First-principles data

* monoclinic PoTeSe₄ (#10), shear strain of +3.6% between the [100] and [010] directions: rVV10 ΔE vs. the undeformed cell 2.794 meV per atom, shear stress 0.845 GPa